DFT results

compound  space group  case  functional  remark  formation energy [eV/atom]
LaGaAl2O6  P-1  -  MACE-MPA-0+D3(BJ) (machine-learned potential)  -  -3.02
YScAu2Ge2  P3m1  -  PET-MAD-S 1.6 (machine-learned potential)  -  -0.85
Au3AgSn2  Cmcm  -  vdW-DF3-opt2  doubtful: it includes the strain energy of another functional's geometry  -0.07
Pt2Cu  Cmcm  -  DFT (LDA)  doubtful: it includes the strain energy of another functional's geometry  -0.08
Ba4CuAu3As4  Imm2  -  DFT (r2SCAN)  -  -1.05
ordered ZrSe0.5Te1.5  Pm  sheet, 1 layer  MS1  doubtful: it includes the strain energy of another functional's geometry  -1.04
Ta2NbW3Mo6  Immm  -  hybrid DFT (HSE06)  doubtful: it includes the strain energy of another functional's geometry  -0.14
CrRu2  C2/m  -  DFT-PBEsol  -  0.04
Mo3Zn2N  P4132  -  r2SCAN+D3(BJ)  -  -0.23
La3NiSn  P6_3/mmc  -  MACE-MPA-0 (machine-learned potential)  -  -0.46
Ta2CrS5Se  Cm  sheet, 1 layer  r2SCAN+D3(BJ)  -  -1.00
ordered BeMg0.5Zn2.5S4  Amm2  -  DFT-PBEsol  doubtful: it relaxed to a cell whose proportions differ from the given one's by over 8%  -0.94